Computed values

wurtzite BeO, Ge_Be center by HSE06 → distance from the Ge atom to its nearest neighbour, O (charge -2) 2.04 Å, displacement of the Ge atom from the lattice site (charge -2) 0.33 Å, distance from the Ge atom to its nearest neighbour, O (charge -4) 1.97 Å, displacement of the Ge atom from the lattice site (charge -4) 0.44 Å
gas-phase reaction MoHCl3(NCMe)2 → MoCl2(NCMe)2 + HCl, NCMe: acetonitrile by transition-state theory on ωB97M(2)//PBE0-D3(BJ) (remark: not checked against measurements; the products need a change of spin) → log10 of the high-pressure rate constant in s⁻¹ (200 °C) -2.3, log10 of the high-pressure rate constant in s⁻¹ (300 °C) 0.5, log10 of the high-pressure rate constant in s⁻¹ (400 °C) 2.5